Computed values

Formula	Symmetry	Theory	Result
MgTi5N6	C2/m, No. 12	r2SCAN	bare conduction-electron plasma energy Ep 5.18 eV; minimum Drude plasma frequency over polarization directions 4.20 eV; lowest plasmon energy ħω_pl 12.01 eV; plasmonic quality factor −ε1/ε2 at 633 nm 1.8; solar absorptance of an opaque sample 38 %; VLT (10 nm film) 75 %
Rb2NaMnBr6	Fm-3m, No. 225	r²SCAN+U+rVV10	bare conduction-electron plasma energy Ep 0.84 eV; lowest plasmon energy ħω_pl 1.26 eV; width of the transparent region above the plasmon frequency 1.39 eV; solar absorptance of an opaque sample 88 %; VLT (10 nm film) 98 %; mean ε2 over 800–2500 nm (interband only, no Drude term) 2.8